Task: estimate the r2SCAN with spin–orbit coupling result for trigonal GeSiO₄ in P3₁21.
Answer: valence-band spin splitting 0.00 meV and conduction-band spin splitting 0.00 meV